Compound & Case & Theory & Ir-C distance (reacting bond in the first reactant) [Å] & Ir-C Mayer bond order (reacting bond in the first reactant) & Hirshfeld charge on the Ir in the first reactant [e] & H-Si distance (reacting bond in the second reactant) [Å] & H-Si Mayer bond order (reacting bond in the second reactant) \\
\hline
gas-phase silylation Ir(cod)Cp + SiH4 → Ir(SiH3)(cod) + CpH & cod: 1,5-cyclooctadiene & ωB97X-D3(BJ) & 2.19 & 1.99 & 0.19 & 1.48 & 0.96 \\